amorphous SiO2 surface with 1.4 free OH/nm², etch step (*O)3SiF + HF(g) + H2O(g) → (*O)2SiF2 + *OH + H2O(g) (HF breaking the Si-O back bond, with H2O as the proton's relay), at the Si that starts bonded to F at 1.58, O at 1.62, O at 1.64 and O at 1.66 Å, whose 1.66 Å bond breaks, 1.45 nm² cell
functional: RPBE//r2SCAN+rVV10
remark: not checked against measurements; a lower adsorbed state, with the proton already passed, may exist; one patch of a glass that a learned potential made; one site of one small amorphous model; the surface is metastable, as it has a lower form
pre-reaction coadsorption energy of the two molecules (negative values indicate binding): -0.17 eV